Simulation summary

Q: What does SCAN+rVV10 give for orthorhombic Al2AuGaLa (Imm2, no. 44)?
A: The N(E) within ~0.2 eV of EF is 0.244 states/eV per atom.

Q: What does rev-vdW-DF2 give for a two-dimensional crystal of Bi2Te3-type In2Te3 (1 layer thick)?
A: The N(E) within ~0.2 eV of EF is 0.466 states/eV per atom.

Q: What does LDA give for a sheet of Ta4WSe10 (Cm) (2 layers)?
A: The N(E) within ~0.2 eV of EF is 0.504 states/eV per atom.

Task: estimate the MS1 result for the (11-20) surface of Ta2CN (P-6m2) (7.4 Å film).
Answer: N(E) within ~0.2 eV of EF 0.558 states/eV per atom

Q: What does OFR2 give for the tetragonal LaSiZn(110) surface (I4_1md, no. 109) (7.5 Å slab)?
A: The N(E) within ~0.2 eV of EF is 0.599 states/eV per atom.

Q: What does r²SCAN give for orthorhombic Au2GaSn2 (Cmc2_1, no. 36)?
A: The N(E) within ~0.2 eV of EF is 0.240 states/eV per atom.

Task: estimate the SCAN+rVV10 result for the orthorhombic Pt5RhTa6(001) surface (Immm, no. 71) (5.9 Å slab).
Answer: N(E) within ~0.2 eV of EF 0.704 states/eV per atom

Task: estimate the r²SCAN+rVV10 result for a two-dimensional crystal of monoclinic NbS8Se2W4 (Cm, no. 8) (1 layer thick).
Answer: N(E) within ~0.2 eV of EF 0.238 states/eV per atom

Task: estimate the rev-vdW-DF2 result for the hexagonal InMg2Ru(0001) surface (P6_3/mmc, no. 194) (4.2 Å slab) (remark: doubtful).
Answer: N(E) within ~0.2 eV of EF 0.775 states/eV per atom

Q: What does OFR2 give for the monoclinic Ag3Al(100) surface (C2/m, no. 12) (10.0 Å slab)?
A: The N(E) within ~0.2 eV of EF is 0.299 states/eV per atom.

Task: estimate the HSE result for a sheet of CoTe (P4/nmm) (1 layer).
Answer: N(E) within ~0.2 eV of EF 0.995 states/eV per atom

Q: What does LDA (VWN) give for a thin film exposing the (001) face of Ag4Au (approx. thickness: 10 Å, orientation: {100} (parent cubic basis))?
A: The N(E) within ~0.2 eV of EF is 0.255 states/eV per atom.

Task: estimate the HISS result for hexagonal Al3Ca3NiSi2 (P-62m, no. 189) (remark: doubtful).
Answer: N(E) within ~0.2 eV of EF 0.337 states/eV per atom

Task: estimate the vdW-DF3-opt1 result for the tetragonal Ga4HfV2(101) surface (I4/mmm, no. 139) (12.0 Å slab).
Answer: N(E) within ~0.2 eV of EF 0.671 states/eV per atom

Task: estimate the r²SCAN result for rhombohedral Ga4Mn3 (R-3m, no. 166).
Answer: N(E) within ~0.2 eV of EF 0.340 states/eV per atom, DOS spin polarization near EF -26.26 % and largest single-site spin moment (m_max) 2.986 Bohr magnetons

Task: estimate the GGA-PBEsol result for the (110) surface of Fe3RhCo2 (P4/mmm) (4.0 Å film).
Answer: N(E) within ~0.2 eV of EF 0.777 states/eV per atom, DOS spin polarization near EF -39.51 % and largest single-site spin moment (m_max) 3.004 Bohr magnetons

Q: What does r²SCAN give for trigonal Ag2La6Zn (P-3m1, no. 164)?
A: The N(E) within ~0.2 eV of EF is 1.096 states/eV per atom.

Task: estimate the HSE result for the tetragonal IrMg2Si2(100) surface (P4/mbm, no. 127) (12.4 Å slab).
Answer: N(E) within ~0.2 eV of EF 0.313 states/eV per atom

Task: estimate the HSE result for TiTaMoIr (F-43m).
Answer: N(E) within ~0.2 eV of EF 0.172 states/eV per atom and average band velocity magnitude at EF 4.626 10⁵ m/s

Q: What does r²SCAN give for the (11-20) surface of PtPd2Te6 (R-3) (10.5 Å film)?
A: The N(E) within ~0.2 eV of EF is 0.424 states/eV per atom.

Q: What does OFR2 give for V3CoNi2 (P4/mmm)?
A: The N(E) within ~0.2 eV of EF is 0.952 states/eV per atom.

Q: What does LDA give for the (001) surface of Ag4Zn2Ga5 (C2/m) (12.6 Å film)?
A: The N(E) within ~0.2 eV of EF is 0.314 states/eV per atom.

Task: estimate the r²SCAN+rVV10 result for monoclinic FeNi6Pt2 (C2/m, no. 12).
Answer: N(E) within ~0.2 eV of EF 0.879 states/eV per atom, DOS spin polarization near EF -65.04 % and largest single-site spin moment (m_max) 3.204 Bohr magnetons

Q: What does LDA give for the monoclinic Au2Ni4Si7(001) surface (C2/m, no. 12) (14.9 Å slab)?
A: The N(E) within ~0.2 eV of EF is 0.369 states/eV per atom.

Q: What does SG4 give for cubic AgAuCaIn (F-43m, no. 216)?
A: The N(E) within ~0.2 eV of EF is 0.394 states/eV per atom, the average band velocity magnitude at EF is 8.811 10⁵ m/s, the Voigt–Reuss–Hill shear modulus is 22.14 GPa, the aggregate Young's modulus Y (VRH) is 60.26 GPa, the c11 is 88.35 GPa and the c12 is 64.31 GPa.

Task: estimate the BEEF-vdW result for tetragonal Sb5ScY4 (I4/m, no. 87).
Answer: N(E) within ~0.2 eV of EF 0.151 states/eV per atom

Q: What does LDA give for a two-dimensional crystal of rhombohedral Te2Zr (R-3m, no. 166) (4 layers thick)?
A: The N(E) within ~0.2 eV of EF is 0.303 states/eV per atom.

Q: What does LDA give for the (001) surface of Fe4B3 (C2/c) (11.1 Å film)?
A: The N(E) within ~0.2 eV of EF is 0.639 states/eV per atom, the DOS spin polarization near EF is -41.63 % and the largest single-site spin moment (m_max) is 2.421 Bohr magnetons.

Task: estimate the TM result for the tetragonal HfN5Ti4(110) surface (I4/mmm, no. 139) (8.6 Å slab).
Answer: N(E) within ~0.2 eV of EF 0.483 states/eV per atom

Task: estimate the GGA-PBEsol result for the cubic RhRuTi2(110) surface (Fm-3m, no. 225) (10.8 Å slab).
Answer: N(E) within ~0.2 eV of EF 0.697 states/eV per atom

Task: estimate the LDA result for tetragonal In2ScY2 (P4/mbm, no. 127).
Answer: N(E) within ~0.2 eV of EF 1.020 states/eV per atom

Q: What does GGA-PBEsol give for a thin film exposing the (0001) face of InSn3 (about 11 Å thick, with lead in place of the outermost indium) (remark: doubtful)?
A: The N(E) within ~0.2 eV of EF is 0.645 states/eV per atom.